Computed values

formula  case  functional  remark  result
H-terminated Si(100)-(2×1) with one H per dimer atom  reaction Si-H* + TaCl5 → Si-TaCl4* + HCl (ligand exchange on a hydrogen-ended surface), 1.18 nm² cell  rev-vdW-DF2//r2SCAN+rVV10  not checked against measurements  E_ads before reaction (negative = bound) -0.78 eV; reaction energy with reactants and products at infinite separation 0.48 eV; E(adsorbed products before desorption) − E(separated reactants) 0.33 eV; E_des of the gas-phase product 0.15 eV
α-cristobalite SiO2(101) with 4.9 F per nm²  etch step (*O)3SiF + HF(g) → (*O)2SiF2 + *OH (HF breaking the Si-O back bond), 1.63 nm² cell  HSE06-D3(BJ)//r2SCAN+rVV10 with a CCSD(T) cluster correction  not checked against measurements  E_ads of the reactant (negative if bound) -0.16 eV; product energy relative to the separated reactants 0.20 eV
otherwise H-covered Ge(001)-2×1  reaction GeCl2(g) → GeCl2* (addition to dangling bonds; the Ge atom bridges the two sites) at the two atoms of one dimer (bare Ge and bare Ge), 2.56 nm² cell  rev-vdW-DF2//r2SCAN+rVV10  not checked against measurements; one of the step's bonds has already formed  reactant adsorption energy (negative if bound) -1.05 eV
H/Si(001)-(2×1), H-covered everywhere but the reaction site  reaction SiH3Cl(g) → SiH2Cl* + H* (dissociative adsorption; SiH2Cl goes to the Ge atom and H to the Si atom) at the two atoms of one dimer (bare Si and bare Ge), 2.36 nm² cell  ωB97M-V//r2SCAN+rVV10 with a CCSD(T) cluster correction  not checked against measurements  reactant adsorption energy (negative if bound) -0.41 eV; reaction energy from separated reactants to product -2.27 eV
4H-SiC(000-1) with single-bilayer steps and hydrogen passivation everywhere but the reaction site  reaction C3H8(g) → CH(CH3)2* + H* (dissociative adsorption; CH(CH3)2 goes to the Si atom and H to the C atom) at an atom of a step's edge and a top atom bonded to it (bare Si and bare C), 2.62 nm² cell  RPBE//r2SCAN+rVV10  not checked against measurements  reactant adsorption energy (negative if bound) 0.24 eV; reaction energy from separated reactants to product -1.13 eV
β-Si3N4(0001) bearing 6.0 NH2 groups and 6.0 NH groups per nm²  reaction N-H* + SiMe2(NMe2)2 → N-SiMe(NMe2)2* + CH4 (first ligand exchange), 1.50 nm² cell  rev-vdW-DF2//r2SCAN+rVV10  not checked against measurements  reactant adsorption energy (negative if bound) -0.53 eV; energy of the separated products relative to the separated reactants -0.98 eV; energy of reaction from isolated reactants to adsorbed products, before any product desorbs -1.16 eV; desorption energy of the gas-phase product 0.18 eV
amorphous HfO2 with 6.7 F per nm²  etch step HCl(g) → Cl (on 1 Hf) + H (on 1 O) (HCl splitting its H-Cl bond, starting over Hf and O), 1.19 nm² cell  rev-vdW-DF2//r2SCAN+rVV10  not checked against measurements; one patch of a glass that a learned potential made; the surface is metastable, as it has a lower form  reactant adsorption energy before reaction (negative means binding) -0.45 eV; reaction energy relative to the separated reactants -0.86 eV
fluorinated rutile TiO2(110), with 5.2 terminal F and 5.2 bridging F per nm²  etch step *TiF2 + HCl(g) → *TiF2-Cl + H (on 1 O) (HCl splitting its H-Cl bond), at a site where one Ti atom starts bonded to O at 1.86, O at 1.90, O at 1.90, O at 2.02, F at 1.97, F at 1.97 Å, 1.15 nm² cell  rev-vdW-DF2//r2SCAN+rVV10  not checked against measurements; sensitive to the slab's thickness; the surface is metastable, as it has a lower form  reactant adsorption energy before reaction (negative means binding) -0.17 eV